First-principles data

| compound | functional | remark | result |
|---|---|---|---|
| TbMg(111)/CsN3(110) | r2SCAN+rVV10 | this method failed a lab check: work of separation | interfacial work of separation 0.515 J/m^2 |
| ZnTe(110)/Y2SiO5(10-1) | r2SCAN+rVV10 | - | interfacial work of separation 0.706 J/m^2; minimum interfacial distance 1.96 Å; interfacial dipole 1.33 eV |
| Al(100)/MoGe2(100) | r2SCAN+rVV10 | - | interfacial work of separation 2.30 J/m^2; minimum interfacial distance 2.40 Å; Φ(film) − Φ(substrate) -0.574 eV |
| I4/m XeIF7(110) on Cm AlGa3N4(010) [wurtzite (11-20)], fit 2 | r2SCAN+rVV10 | - | interfacial work of separation 0.920 J/m^2; minimum interfacial distance 1.71 Å; interfacial dipole 0.970 eV |
| TiN(100)/Rh(100) | r2SCAN+rVV10 | - | interfacial work of separation 3.03 J/m^2; minimum interfacial distance 2.19 Å; Φ(film) − Φ(substrate) -2.37 eV |
| LaRu2(110)/body-centered cubic W(110) | r2SCAN+rVV10 | - | interfacial work of separation 5.00 J/m^2; minimum interfacial distance 2.45 Å; Φ(film) − Φ(substrate) -1.39 eV |
| Ni2Si(001)/NiSb(10-11) | r2SCAN+rVV10 | - | interfacial work of separation 2.86 J/m^2; minimum interfacial distance 2.15 Å; Φ(film) − Φ(substrate) 0.0816 eV |
| Nb2O5(100)/AlGaN2(100) [wurtzite (11-20)] | r2SCAN+rVV10 | - | interfacial work of separation 2.69 J/m^2; minimum interfacial distance 1.82 Å; interfacial dipole 1.01 eV |
| Fm-3m GeTe(100) on 6H SiC(10-10) | r2SCAN+rVV10 | - | interfacial work of separation 2.62 J/m^2; minimum interfacial distance 2.05 Å; interfacial dipole 0.0124 eV |
| PbF2(110)/AlAs(110) | r2SCAN+rVV10 | - | interfacial work of separation 1.43 J/m^2; minimum interfacial distance 1.74 Å; interfacial dipole -1.65 eV |
| Ni2B(211)/Cr2AlC(10-10), lattice match 3 | r2SCAN+rVV10 | - | interfacial work of separation 2.60 J/m^2; minimum interfacial distance 2.04 Å; Φ(film) − Φ(substrate) 0.851 eV |
| Cs2ZrCl6(110)/NaO(10-10) | r2SCAN+rVV10 | - | interfacial work of separation 0.837 J/m^2; minimum interfacial distance 2.04 Å; interfacial dipole 2.12 eV |
| NaTlO2(10-14)/In2Ge2O7(010) | r2SCAN+rVV10 | - | interfacial work of separation 1.19 J/m^2; minimum interfacial distance 2.11 Å; interfacial dipole -1.33 eV |
| I4/mmm In(101) on Pm-3m CuAu3(111) | r2SCAN+rVV10 | - | interfacial work of separation 1.82 J/m^2; minimum interfacial distance 2.76 Å; Φ(film) − Φ(substrate) -1.19 eV |
| MoP(10-11)/TiN(100) | r2SCAN+rVV10 | - | interfacial work of separation 2.25 J/m^2; minimum interfacial distance 2.19 Å; Φ(film) − Φ(substrate) 1.38 eV |
| K2HgO2(001)/WSe2(0001) | r2SCAN+rVV10 | - | interfacial work of separation 0.267 J/m^2; minimum interfacial distance 3.44 Å; interfacial dipole -0.708 eV |
| PaAs(100)/Cu3Sn(001) | r2SCAN+rVV10 | - | interfacial work of separation 1.89 J/m^2; minimum interfacial distance 2.44 Å; Φ(film) − Φ(substrate) -1.36 eV |
| P-1 In4Sn3O12(001) on Pnma BaCu2S2(001) | r2SCAN+rVV10 | - | interfacial work of separation 1.44 J/m^2; minimum interfacial distance 1.96 Å; interfacial dipole 2.28 eV |
| VP(10-10)/LaPd3(110) | r2SCAN+rVV10 | - | interfacial work of separation 2.82 J/m^2; minimum interfacial distance 2.29 Å; Φ(film) − Φ(substrate) 0.763 eV |
| monoclinic MoO2(10-1)/TaVO5(100) | r2SCAN+rVV10 | this method failed a lab check: work of separation | interfacial work of separation 1.06 J/m^2 |
| KH(100)/YScO3(001), lattice match 2 | r2SCAN+rVV10 | - | interfacial work of separation 0.606 J/m^2; minimum interfacial distance 2.31 Å; interfacial dipole -2.21 eV |
| CuAl2(101)/PrBr3(10-10) | r2SCAN+rVV10 | this method failed a lab check: work of separation | interfacial work of separation 0.204 J/m^2 |
| Pt(100)/Cu2ZnGeSe4(001) | r2SCAN+rVV10 | this method failed a lab check: work of separation | interfacial work of separation 1.81 J/m^2 |
| PrMg(100)/Au(100) | r2SCAN+rVV10 | - | interfacial work of separation 3.73 J/m^2; minimum interfacial distance 2.69 Å; Φ(film) − Φ(substrate) -2.55 eV |
| InGaAs2(100) [zincblende (110)]/GaSb(110) | r2SCAN+rVV10 | - | interfacial work of separation 1.46 J/m^2; minimum interfacial distance 2.46 Å; interfacial dipole 0.174 eV |
| Ag(110)/ScAlO3(001), lattice match 4 | r2SCAN+rVV10 | this method failed a lab check: work of separation | interfacial work of separation 0.991 J/m^2 |
| TiC(100)/ZrMo2(110) | r2SCAN+rVV10 | - | interfacial work of separation 3.56 J/m^2; minimum interfacial distance 2.10 Å; Φ(film) − Φ(substrate) 0.593 eV |
| Na(110)/ZnSe(110) | r2SCAN+rVV10 | this method failed a lab check: work of separation | interfacial work of separation 0.630 J/m^2 |
| CoAl2O4(110)/GaAs(110) | r2SCAN+rVV10 | - | interfacial work of separation 1.24 J/m^2; minimum interfacial distance 1.92 Å; interfacial dipole -0.172 eV |
| FeBO3(0001)/rhombohedral Al2O3(0001) | r2SCAN+rVV10 | - | interfacial work of separation 1.43 J/m^2; minimum interfacial distance 1.41 Å; interfacial dipole 0.0991 eV |
| Na(100)/monoclinic MoO2(010), lattice match 2 | r2SCAN+rVV10 | - | interfacial work of separation 1.36 J/m^2; minimum interfacial distance 2.22 Å; Φ(film) − Φ(substrate) -3.48 eV |
| LaOF(001)/GaSb(100) | r2SCAN+rVV10 | - | interfacial work of separation 0.675 J/m^2; minimum interfacial distance 2.07 Å; interfacial dipole -1.56 eV |